Computed values

orthorhombic Zn2SO [Pmc2_1]; DFT (r2SCAN); highest zone-centre vibration of the computed cell 489.4 cm⁻¹; energy of mixing from ZnO and ZnS in the P63mc structure 70.65 meV/atom